We ran PET-MAD, by classical dynamics on Ba3AlSnF5 in No. 166 (element: F, temperature: 800, vacancies: 0) (remark: the mean slope of a curved Arrhenius plot) and found that its activation energy for F diffusion in the perfect crystal from MD with a universal potential is 0.86 eV.
We ran PET-MAD, by classical dynamics on Rb2BaCaF6 in No. 4 (element: F, temperature: 800, vacancies: 0) and found that its activation energy for F diffusion in the perfect crystal from MD with a universal potential is 0.39 eV.
When LuHfF7 in No. 105 (element: F, temperature: 800, vacancies: 0) is calculated with PET-MAD, by classical dynamics, the activation energy for F diffusion in the perfect crystal from MD with a universal potential is 0.25 eV.